{"compound": "GeBi2Se2Te2", "space_group": "R3m", "method": "DFT-LDA", "remark": "doubtful: the gap is so narrow that the bands may be inverted", "electron band mass [mₑ]": 0.14}
{"compound": "Rb2LiInCl6", "space_group": "Fm-3m", "method": "revPBE", "calculated band gap Eg [eV]": 2.96}